First-principles data

According to r2SCAN on r2SCAN+rVV10 geometries, the reaction Si-CH3 + H2 → Si-H + CH4 of one molecule with one Si-CH3 bond in low-k organosilicate glass (SiCOH) with a 2:3 CH3:Si ratio (Si27C18O45H54 supercell) (a single typical 1.83 Å bond between the attacked Si (bound to 3 O, 1 C) and the leaving C (bound to 3 H, 1 Si, angles to the bond 109°, 110°, 113°)) (remark: not checked against measurements; the glass is a bond-switching model) has a reactant complex energy with respect to the isolated molecule and the empty glass of -0.03 eV.
According to rev-vdW-DF2 on r2SCAN+rVV10 geometries, the reaction Si-Si + H2 → Si-H + H-Si of one molecule with one Si-Si bond in amorphous hydrogenated silicon carbide (a-SiC:H) containing 42 at.% hydrogen (Si40C44H60 model) (at one 2.49 Å bond picked for a low product, with the attacked Si bonded to 3 C and 1 Si, and the leaving Si to 1 H, 2 C and 1 Si at angles of 96°, 107° and 119° to the bond) (remark: not checked against measurements; the glass is a bond-switching model) has a reactant complex energy with respect to the isolated molecule and the empty glass of 1.21 eV.
At the rev-vdW-DF2 on r2SCAN+rVV10 geometries level, the reaction Si-N + HBr → Si-Br + H-N of one molecule with one Si-N bond in a-SiCN:H with 39 at.% H (modeled as Si36N22C28H54) (breaking one 1.79 Å bond picked to give a low-energy product, where the target Si has 4 bonds to N and the outgoing N has 3 to Si, the breaking one meeting the others at 112° and 127°) (remark: not checked against measurements; the glass is a bond-switching model) shows a reactant complex energy with respect to the isolated molecule and the empty glass of -0.36 eV.
According to r2SCAN on r2SCAN+rVV10 geometries, the reaction Si-N + NH3 → Si-NH2 + H-N of one molecule with one Si-N bond in a-SiCN:H with 21 at.% H (modeled as Si46N32C26H28) (single representative site, d(Si–N) = 1.81 Å, attacked Si coordination: 3 N + 1 C, leaving N coordination: 3 Si, ∠Si–N–Si = 113° and 121° to the breaking bond) (remark: not checked against measurements; the glass is a bond-switching model; this glass's gap and easiest reactions may be those of defects) has a reactant complex energy with respect to the isolated molecule and the empty glass of 0.50 eV.